Task: estimate the r²SCAN+SOC result for a (100)-oriented triclinic TaNb$_{3}$Mo surface in P-1, #2 (10.3 Å thick film).
Answer: D(E) averaged from about 0.2 eV below to about 0.2 eV above E$_{F}$ 0.997 states/eV per atom

Q: What does DFT (PBEsol) give for a (100)-oriented orthorhombic Mn$_{3}$Al$_{2}$B$_{2}$ surface in Cmmm, #65 (5.7 Å thick film) (remark: doubtful)?
A: The D(E) averaged from about 0.2 eV below to about 0.2 eV above E$_{F}$ is 0.682 states/eV per atom.